Ti2Cu3Al (space group Cmmm) by DFT-PBEsol => density of electronic states g(E) within roughly 0.2 eV on either side of the Fermi level 0.779 states/eV per atom, electron spin polarization in an energy window around E_F 7.89 %, largest on-site spin moment 0.432 μ_B
Ti₃InN (010) (space group C2/m, monoclinic), 4.1 Å film by hybrid DFT (HSE06) => density of electronic states g(E) within roughly 0.2 eV on either side of the Fermi level 0.618 states/eV per atom
RhPtNi₂ (space group P4mm, tetragonal) by DFT (r2SCAN) => density of electronic states g(E) within roughly 0.2 eV on either side of the Fermi level 1.167 states/eV per atom, ⟨v_F⟩ 3.335 10⁵ m/s, electron spin polarization in an energy window around E_F -56.69 %, largest on-site spin moment 0.896 μ_B
SrLaCo (space group Cmcm, orthorhombic) by DFT (r2SCAN) => density of electronic states g(E) within roughly 0.2 eV on either side of the Fermi level 1.066 states/eV per atom, modulus of rigidity (Hill average) 6.38 GPa, Hill-averaged Young's modulus 16.33 GPa, VRH Poisson's ratio 0.279, polycrystalline longitudinal sound velocity 2.109 km/s, polycrystalline transverse sound velocity 1.167 km/s
titanium monoselenide (TiSe) (space group Pnma, orthorhombic), (110) surface plane, 6.0 Å film by DFT (LDA) => density of electronic states g(E) within roughly 0.2 eV on either side of the Fermi level 0.839 states/eV per atom
Y2Ni2Sn (space group Immm), (010) surface, 8.3 Å film by v2-sregTM => density of electronic states g(E) within roughly 0.2 eV on either side of the Fermi level 0.846 states/eV per atom
Pt₂AgZn₂ (space group P4/mbm, tetragonal) by DFT-PBEsol => density of electronic states g(E) within roughly 0.2 eV on either side of the Fermi level 0.268 states/eV per atom
InAl₈ (100) (space group I4/mmm, tetragonal), 17.6 Å film by DFT-PBEsol => density of electronic states g(E) within roughly 0.2 eV on either side of the Fermi level 0.418 states/eV per atom
Sc₄Ag₂ZnGa (space group R3̄m, rhombohedral) by DFT (r2SCAN) => density of electronic states g(E) within roughly 0.2 eV on either side of the Fermi level 0.685 states/eV per atom
TaMoS₃Se (space group Pmc2₁, orthorhombic), sheet, 1 layer by MS0 => density of electronic states g(E) within roughly 0.2 eV on either side of the Fermi level 0.376 states/eV per atom
Ti₂FeIn, (110) film, about 8 Å thick (on the ordered crystal's own axes), with Ga for the outermost In by DFT (LDA) => density of electronic states g(E) within roughly 0.2 eV on either side of the Fermi level 0.990 states/eV per atom
Nb4SbSe8 (space group F-43m), (001) surface, 10.6 Å film by DFT (r2SCAN) => density of electronic states g(E) within roughly 0.2 eV on either side of the Fermi level 0.460 states/eV per atom
AuCrTe₂ (112̄0) (space group R3̄m, rhombohedral), 3.9 Å film by r2SCAN+rVV10 => density of electronic states g(E) within roughly 0.2 eV on either side of the Fermi level 0.305 states/eV per atom, electron spin polarization in an energy window around E_F 100 %, largest on-site spin moment 3.434 μ_B
La₃Si₂C₂ (100) (space group I4/mmm, tetragonal), 7.6 Å film by DFT-PBEsol => density of electronic states g(E) within roughly 0.2 eV on either side of the Fermi level 0.747 states/eV per atom
TiPdCuIn (110) (space group F4̄3m, cubic), 11.1 Å film by DFT-PBEsol => density of electronic states g(E) within roughly 0.2 eV on either side of the Fermi level 0.788 states/eV per atom
Pt₂PdTe₆ (112̄0) (space group P3̄1m, trigonal), 10.5 Å film by hybrid DFT (HSE06) => density of electronic states g(E) within roughly 0.2 eV on either side of the Fermi level 0.327 states/eV per atom